DFT results

* oxygen in-diffusion at the stepped Ir(211) surface, θ_O = 15.1 nm⁻² (11 atoms/cell), least-bound adatom, IS: lowest on-surface minimum, FS: lowest subsurface minimum at depth ≤ 2.15 Å, rest of the adlayer still adsorbed: r2SCAN+rVV10 + harmonic transition-state theory on rescaled rev-vdW-DF2 geometries and vibrations (remark: not checked against measurements) log10 of the rate constant in s⁻¹ (200 °C) -12.0, log10 of the rate constant in s⁻¹ (300 °C) -7.7, log10 of the rate constant in s⁻¹ (400 °C) -4.6
* near-surface H migration away from the bulk at stepped Ru(10-15), H overlayer of 9.9 nm⁻² (10/cell), least-bound adatom moving from its lowest-energy site at 2.15–4.3 Å depth to its lowest-energy site at ≤ 2.15 Å, the rest remaining on the surface, no tunnelling correction: RPBE + harmonic transition-state theory on rescaled rev-vdW-DF2 geometries and vibrations (remark: not checked against measurements) log10 of the rate constant in s⁻¹ (200 °C) 5.2, log10 of the rate constant in s⁻¹ (300 °C) 6.5, log10 of the rate constant in s⁻¹ (400 °C) 7.5
* outward diffusion of O at the TiN(100) surface, 1.4 O/nm², most stable site at 2.15–4.3 Å depth → most stable site at depth ≤ 2.15 Å: RPBE + harmonic transition-state theory on rescaled rev-vdW-DF2 geometries and vibrations (remark: not checked against measurements) log10 of the rate constant in s⁻¹ (200 °C) -6.7, log10 of the rate constant in s⁻¹ (300 °C) -3.2, log10 of the rate constant in s⁻¹ (400 °C) -0.8
* outward F diffusion at ZrSi2(021) (Si-terminated), c < a < b, 4.9 F nm⁻² adsorbed layer with 3 atoms per cell, most weakly bound atom from its lowest-energy site at depth 2.58 to 5.16 Å to its lowest-energy site at depth 0 to 2.58 Å, other atoms of the layer left on the surface: r2SCAN+rVV10 + harmonic transition-state theory on rescaled rev-vdW-DF2 geometries and vibrations (remark: not checked against measurements; the saddle leads to a state with another adatom moved) log10 of the rate constant in s⁻¹ (200 °C) 6.7, log10 of the rate constant in s⁻¹ (300 °C) 7.8, log10 of the rate constant in s⁻¹ (400 °C) 8.6
* O diffusion into the Ti(0001) surface, 1.9 O atoms per nm², from the lowest-energy adsorption site to the lowest-energy subsurface site at depth ≤ 2.15 Å: BEEF-vdW + harmonic transition-state theory on rescaled rev-vdW-DF2 geometries and vibrations (remark: the same calculation in rev-vdW-DF2 missed its lab check; magnetic, but relaxed without spin) log10 of the rate constant in s⁻¹ (200 °C) -5.6, log10 of the rate constant in s⁻¹ (300 °C) -2.4, log10 of the rate constant in s⁻¹ (400 °C) -0.1
* inward diffusion of F at the Mo/Si-terminated tetragonal MoSi2(110) surface, 1.9 F atoms/nm², from its most stable site on the surface to that 2.15 to 4.3 Å deep: rev-vdW-DF2 + harmonic transition-state theory (remark: not checked against measurements; rough, as the saddle is mainly a motion of other atoms; the saddle leads to a state with a displaced host atom) log10 of the rate constant in s⁻¹ (200 °C) -46.3, log10 of the rate constant in s⁻¹ (300 °C) -36.2, log10 of the rate constant in s⁻¹ (400 °C) -29.1
* O diffusion into the Rh(111) surface, adsorbed oxygen at 14.2 atoms per nm² (8 per cell), only the most loosely bound atom below the surface, moving from its most favorable site at most 2.15 Å deep to the most favorable one between 2.15 and 4.3 Å deep: r2SCAN+rVV10 + harmonic transition-state theory on rescaled rev-vdW-DF2 geometries and vibrations (remark: not checked against measurements; the slab may have a lower magnetic state) log10 of the rate constant in s⁻¹ (200 °C) -5.6, log10 of the rate constant in s⁻¹ (300 °C) -2.3, log10 of the rate constant in s⁻¹ (400 °C) 0.0
* B out-diffusion at the Al/Rh-terminated RhAl(110) surface, areal density 1.3 B atoms/nm², from the strongest binding site no more than 2.15 Å below the surface to the strongest one on it: BEEF-vdW + harmonic transition-state theory on rescaled rev-vdW-DF2 geometries and vibrations (remark: not checked against measurements; run without spin, though it may be magnetic) log10 of the rate constant in s⁻¹ (200 °C) 12.0, log10 of the rate constant in s⁻¹ (300 °C) 12.1, log10 of the rate constant in s⁻¹ (400 °C) 12.2
* inward diffusion of N at the Al-terminated γ-TiAl(110) surface, indices of the four-atom cell, 1.5 N atoms/nm², from its most stable site on the surface to that up to 2.15 Å deep: r2SCAN+rVV10 + harmonic transition-state theory on rescaled rev-vdW-DF2 geometries and vibrations (remark: not checked against measurements; the slab may have a lower magnetic state) log10 of the rate constant in s⁻¹ (200 °C) -6.1, log10 of the rate constant in s⁻¹ (300 °C) -2.8, log10 of the rate constant in s⁻¹ (400 °C) -0.4
* hydrogenated amorphous silicon carbonitride (SiCN:H) with 21% H (modelled as Si46N32C26H28), reaction Si-C + H2 → Si-H + H-C of one molecule with one Si-C bond, at one 1.96 Å bond picked as typical, with the attacked Si bonded to 3 N and 1 C, and the leaving C to 4 Si at angles of 111°, 122° and 127° to the bond: transition-state theory on r2SCAN+rVV10 (remark: not checked against measurements; the glass is a bond-switching model; other bonds change too; this glass's gap and easiest reactions may be those of defects; no tunnelling or back reaction) log10 of the rate constant in s⁻¹ (once the molecule is beside the bond, 400 °C) -6.1, log10 of the rate per bond in s⁻¹ (in equilibrium with the gas at 1 bar, 400 °C) -12.7, log10 of the rate constant in s⁻¹ (once the molecule is beside the bond, 900 °C) 1.3, log10 of the rate per bond in s⁻¹ (in equilibrium with the gas at 1 bar, 900 °C) -4.6
* inward diffusion of C at the Ni/Si-terminated NiSi(010) surface, axes b < a < c, 1.7 C atoms/nm², from its most stable site on the surface to that up to 2.15 Å deep: r2SCAN+rVV10 + harmonic transition-state theory on rescaled rev-vdW-DF2 geometries and vibrations (remark: not checked against measurements; the saddle leads to a state with a displaced host atom) log10 of the rate constant in s⁻¹ (200 °C) -2.4, log10 of the rate constant in s⁻¹ (300 °C) 0.3, log10 of the rate constant in s⁻¹ (400 °C) 2.2
* inward diffusion of B at the Si-terminated MnP-type RhSi(011) surface, axes b < a < c, 1.3 B atoms/nm², from its most stable site on the surface to that up to 2.15 Å deep: RPBE + harmonic transition-state theory on rescaled rev-vdW-DF2 geometries and vibrations (remark: not checked against measurements) log10 of the rate constant in s⁻¹ (200 °C) 6.4, log10 of the rate constant in s⁻¹ (300 °C) 7.5, log10 of the rate constant in s⁻¹ (400 °C) 8.3
* diffusion of subsurface F toward the Al-terminated θ-CuAl2(001) surface, areal density 1.4 F atoms/nm², from the strongest binding site no more than 2.15 Å below the surface to the strongest one on it: r2SCAN+rVV10 + harmonic transition-state theory on rescaled rev-vdW-DF2 geometries and vibrations (remark: not checked against measurements) log10 of the rate constant in s⁻¹ (200 °C) 3.9, log10 of the rate constant in s⁻¹ (300 °C) 5.5, log10 of the rate constant in s⁻¹ (400 °C) 6.7
* As2Se3 in the amorphous state, reaction As-As + HCl → As-Cl + H-As of one molecule with one As-As bond, bond length 2.52 Å at one typical site, As under attack bonded to 2 Se and 1 As, leaving As to 2 Se and 1 As, inclined 93° and 106° to the bond: transition-state theory on r2SCAN+rVV10 (remark: not checked against measurements; a learned potential made the glass; other bonds change too; may be several orders of magnitude too high; the highest of 4 saddles; rough, as the saddle's unstable mode wasn't resolved; no tunnelling or back reaction) log10 of the rate constant in s⁻¹ (once the molecule is beside the bond, 25 °C) -16.4, log10 of the rate per bond in s⁻¹ (in equilibrium with the gas at 1 bar, 25 °C) -19.4
* P diffusion into the Pd(111) surface, 1.7 P atoms per nm², from the lowest-energy adsorption site to the lowest-energy subsurface site at depth ≤ 2.15 Å: rev-vdW-DF2 + harmonic transition-state theory (remark: not checked against measurements) log10 of the rate constant in s⁻¹ (200 °C) 1.1, log10 of the rate constant in s⁻¹ (300 °C) 3.1, log10 of the rate constant in s⁻¹ (400 °C) 4.6
* subsurface H migration toward the (111) surface of Pt, at 10.6 H nm⁻² (5 in the cell), for the most weakly bound atom with the others left on the surface: lowest-energy site down to 2.15 Å → lowest-energy surface site, tunneling ignored: rev-vdW-DF2 + harmonic transition-state theory (remark: not checked against measurements) log10 of the rate constant in s⁻¹ (200 °C) 11.6, log10 of the rate constant in s⁻¹ (300 °C) 11.9, log10 of the rate constant in s⁻¹ (400 °C) 12.0
* O out-diffusion at the Al/Ir-terminated IrAl(110) surface, 5.9 at./nm² of adsorbed O (3 per simulation cell), weakest-bound atom migrating from the deeper (2.15–4.3 Å) to the shallower (≤ 2.15 Å) subsurface region, most stable site in each, others as surface spectators: BEEF-vdW + harmonic transition-state theory on rescaled rev-vdW-DF2 geometries and vibrations (remark: not checked against measurements; a whole plane shifted sideways, so it may depend on the slab's size; the saddle leads to a state with another adatom moved) log10 of the rate constant in s⁻¹ (200 °C) 6.6, log10 of the rate constant in s⁻¹ (300 °C) 7.7, log10 of the rate constant in s⁻¹ (400 °C) 8.5
* outward H diffusion at ScSi(010) (Sc-terminated), axes c < a < b, the most weakly bound atom of an adsorbed layer of 10.3 H atoms/nm² (6 per cell), with the others left on the surface, from its most stable site 2.15 to 4.3 Å deep to that up to 2.15 Å deep, no tunneling: r2SCAN+rVV10 + harmonic transition-state theory on rescaled rev-vdW-DF2 geometries and vibrations (remark: not checked against measurements) log10 of the rate constant in s⁻¹ (200 °C) 3.1, log10 of the rate constant in s⁻¹ (300 °C) 4.8, log10 of the rate constant in s⁻¹ (400 °C) 6.1
* H ingress at the Si-terminated (110) face of Mo3Si, 7 H per cell (10.3 nm⁻²), the most weakly bound one diffusing from its most stable site in the first 2.15 Å to the most stable site 2.15–4.3 Å below the surface while the others stay on the surface, no tunneling: BEEF-vdW + harmonic transition-state theory on rescaled rev-vdW-DF2 geometries and vibrations (remark: not checked against measurements) log10 of the rate constant in s⁻¹ (200 °C) 4.9, log10 of the rate constant in s⁻¹ (300 °C) 6.4, log10 of the rate constant in s⁻¹ (400 °C) 7.4
* La2Si2O7 in the amorphous state, reaction Si-O + NH3 → Si-NH2 + H-O of one molecule with one Si-O bond, one scissile bond (1.63 Å, chosen for a low TS), attacked Si center bound to 4 O, leaving-group O to 1 Si and 2 La at 100° and 130° to the scissile bond: transition-state theory on r2SCAN+rVV10 (remark: not checked against measurements; a learned potential made the glass; other bonds change too; the search is unsure in glasses with a metal; the highest of 3 saddles; includes the molecule's move from another atom, where it may react more easily; rough, as the saddle's unstable mode wasn't resolved; no tunnelling or back reaction) log10 of the rate constant in s⁻¹ (once the molecule is beside the bond, 400 °C) 5.9, log10 of the rate constant in s⁻¹ (once the molecule is beside the bond, 900 °C) 8.8
* LaAlO3 in the amorphous state, reaction Al-O + H2O → Al-OH + H-O of one molecule with one Al-O bond, at a representative 1.78 Å Al–O bond, with the attacked Al coordinated by 4 O, and the leaving O by 2 Al and 1 La at 114° and 122° to that bond: transition-state theory on r2SCAN+rVV10 (remark: not checked against measurements; a learned potential made the glass; other bonds change too; may be several orders of magnitude too high; the search is unsure in glasses with a metal; includes the molecule's move from another atom, where it may react more easily; no tunnelling or back reaction) log10 of the rate constant in s⁻¹ (once the molecule is beside the bond, 25 °C) -12.0
* outward diffusion of F at the Si-terminated IrSi(011) surface, axes b < a < c, 1.3 F atoms/nm², from its most stable site up to 2.15 Å deep to that on the surface: r2SCAN+rVV10 + harmonic transition-state theory on rescaled rev-vdW-DF2 geometries and vibrations (remark: not checked against measurements; a host atom moved far off its site; the saddle leads to a state with a displaced host atom) log10 of the rate constant in s⁻¹ (200 °C) -6.1, log10 of the rate constant in s⁻¹ (300 °C) -2.8, log10 of the rate constant in s⁻¹ (400 °C) -0.5
* ZnSnO3 in the amorphous state, reaction Zn-O + H2O → Zn-OH + H-O of one molecule with one Zn-O bond, at a single typical bond 2.06 Å long, where the attacked zinc has 4 Zn–O bonds and the leaving oxygen has 3 O–Zn and 1 O–Sn bonds, the reacting one at 86°, 109° and 118° to the others: transition-state theory on r2SCAN+rVV10 (remark: not checked against measurements; a learned potential made the glass; other bonds change too; may be several orders of magnitude too high; the search is unsure in glasses with a metal; includes the molecule's move from another atom, where it may react more easily; no tunnelling or back reaction) log10 of the rate constant in s⁻¹ (once the molecule is beside the bond, 25 °C) 8.1
* near-surface diffusion of H deeper into Co/Si-terminated CoSi2(110), surface → subsurface (0–2.15 Å) step for the most weakly bound of 9.9 H nm⁻² (8/cell), between the most stable sites of each, other adatoms on the surface, no tunneling: r2SCAN+rVV10 + harmonic transition-state theory on rescaled rev-vdW-DF2 geometries and vibrations (remark: not checked against measurements; metastable, as a structure with another adatom moved lies lower; rough, as the saddle is mainly a motion of other atoms; the saddle leads to a state with another adatom moved) log10 of the rate constant in s⁻¹ (200 °C) -2.0, log10 of the rate constant in s⁻¹ (300 °C) 0.7, log10 of the rate constant in s⁻¹ (400 °C) 2.6
* subsurface F migration toward the (111) surface of Mo, F_sub → F_ads between lowest-energy sites, starting depth ≤ 2.15 Å, weakest-bound of 3 adatoms per cell (5.8 nm⁻²), the rest coadsorbed: RPBE + harmonic transition-state theory on rescaled rev-vdW-DF2 geometries and vibrations (remark: not checked against measurements; a lower route may have been missed) log10 of the rate constant in s⁻¹ (200 °C) 10.5, log10 of the rate constant in s⁻¹ (300 °C) 10.9, log10 of the rate constant in s⁻¹ (400 °C) 11.2
* outward diffusion of hydrogen at the ferromagnetic Co(0001) surface, H overlayer of 14.7 nm⁻² (7/cell), least-bound adatom moving from its lowest-energy site at 2.15–4.3 Å depth to its lowest-energy site at ≤ 2.15 Å, the rest remaining on the surface, no tunnelling correction: RPBE + harmonic transition-state theory on rescaled rev-vdW-DF2 geometries and vibrations (remark: not checked against measurements) log10 of the rate constant in s⁻¹ (200 °C) 6.4, log10 of the rate constant in s⁻¹ (300 °C) 7.6, log10 of the rate constant in s⁻¹ (400 °C) 8.4
* outward N diffusion at NiSi2(111) (Si-terminated), N_sub → N_ads between lowest-energy sites, starting depth ≤ 2.58 Å, weakest-bound of 3 adatoms per cell (5.9 nm⁻²), the rest coadsorbed: r2SCAN+rVV10 + harmonic transition-state theory on rescaled rev-vdW-DF2 geometries and vibrations (remark: not checked against measurements; the layer reconstructs the surface, and other reconstructions may be lower; a whole plane shifted sideways, so it may depend on the slab's size; the saddle leads to a state with a displaced host atom) log10 of the rate constant in s⁻¹ (200 °C) -0.4, log10 of the rate constant in s⁻¹ (300 °C) 2.0, log10 of the rate constant in s⁻¹ (400 °C) 3.7
* La2Hf2O7 in the amorphous state, reaction La-O + NH3 → La-NH2 + H-O of one molecule with one La-O bond, one scissile bond of 2.43 Å picked for a low-energy TS, attacked La centre bearing 5 O, departing O bearing 1 Hf and 2 La at 118° and 129° to the scissile bond: transition-state theory on r2SCAN+rVV10 (remark: not checked against measurements; a learned potential made the glass; other bonds change too; the search is unsure in glasses with a metal; the attacked bond doesn't fully break; no tunnelling or back reaction) log10 of the rate constant in s⁻¹ (once the molecule is beside the bond, 400 °C) 12.0, log10 of the rate per bond in s⁻¹ (in equilibrium with the gas at 1 bar, 400 °C) 3.7, log10 of the rate constant in s⁻¹ (once the molecule is beside the bond, 900 °C) 12.5, log10 of the rate per bond in s⁻¹ (in equilibrium with the gas at 1 bar, 900 °C) 4.3
* SiOₓ glass (x = 1.75, simulated as Si40O70), reaction Si-Si + NH3 → Si-NH2 + H-Si of one molecule with one Si-Si bond, for one 2.35 Å bond taken as typical, between an attacked Si with 3 O and 1 Si nearest neighbours and a leaving Si with 3 O and 1 Si at 102°, 103° and 132° to the bond: transition-state theory on r2SCAN+rVV10 (remark: not checked against measurements; the glass is a bond-switching model; other bonds change too; may be several orders of magnitude too high; no tunnelling or back reaction) log10 of the rate constant in s⁻¹ (once the molecule is beside the bond, 25 °C) -35.7, log10 of the rate per bond in s⁻¹ (in equilibrium with the gas at 1 bar, 25 °C) -35.8
* amorphous SiO2 of ordinary density, built by bond switching, reaction Si-O + HBr → Si-Br + H-O of one molecule with one Si-O bond, at one 1.61 Å bond picked as typical, with the attacked Si bonded to 4 O, and the leaving O to 2 Si at an angle of 146° to the bond: transition-state theory on r2SCAN+rVV10 (remark: not checked against measurements; the glass is a bond-switching model; may be several orders of magnitude too high; the attacked bond doesn't fully break; no tunnelling or back reaction) log10 of the rate constant in s⁻¹ (once the molecule is beside the bond, 25 °C) -4.6, log10 of the rate per bond in s⁻¹ (in equilibrium with the gas at 1 bar, 25 °C) -32.2
* Si32P4O74 supercell representing PSG with Si/P = 8, reaction P=O + H2 → P(H)-OH of one molecule with one P=O bond, reactive P=O bond of 1.45 Å, one chosen for a low product, attacked P bound to 4 O, double-bond O bound to 1 P: transition-state theory on r2SCAN+rVV10 (remark: not checked against measurements; the glass is a bond-switching model; other bonds change too; may be several orders of magnitude too high; the highest of 2 saddles; rough, as the saddle's unstable mode wasn't resolved; a higher saddle may lie on the way; no tunnelling or back reaction) log10 of the rate constant in s⁻¹ (once the molecule is beside the bond, 25 °C) -21.9, log10 of the rate per bond in s⁻¹ (in equilibrium with the gas at 1 bar, 25 °C) -25.7
* Nb2O5 in the amorphous state, reaction Nb-O + H2S → Nb-SH + H-O of one molecule with one Nb-O bond, one site chosen for a low-lying TS, d(Nb–O) = 2.01 Å, ∠Nb–O–Nb = 151°, 5 O on the attacked Nb, 2 Nb on the leaving O: transition-state theory on r2SCAN+rVV10 (remark: not checked against measurements; a learned potential made the glass; other bonds change too; may be several orders of magnitude too high; the search is unsure in glasses with a metal; the attacked bond doesn't fully break; no tunnelling or back reaction) log10 of the rate constant in s⁻¹ (once the molecule is beside the bond, 25 °C) 7.3, log10 of the rate per bond in s⁻¹ (in equilibrium with the gas at 1 bar, 25 °C) 2.4